DFT results

Calculations on K₃WF₇ (Cm) with r2SCAN+U shifted to the HSE06 gap yield a long-wavelength refractive index of 1.48, a high-frequency dielectric constant of 2.19, an index of refraction at 589 nm of 1.49, an optical birefringence (λ → ∞) of 0.020, a birefringence at 589 nm of 0.022 and a reciprocal dispersive power of 66. Calculations on BaZn3Ga2 (C2/m) with r2SCAN meta-GGA yield a mean net atomic charge of Ba from Bader analysis of 1.14 e, a mean net atomic charge of Zn from Bader analysis of -0.07 e and a mean net atomic charge of Ga from Bader analysis of -0.47 e. Calculations on MgMnF₄ (Cm) with r2SCAN+U yield a shortest Mg–F bond length of 1.98 Å and a shortest Mn–F bond length of 2.05 Å. With r2SCAN meta-GGA, we obtain for Na₃SrNp₂S₆ (C2/m) an on-site magnetic moment m_Np of 3.31 Bohr magnetons.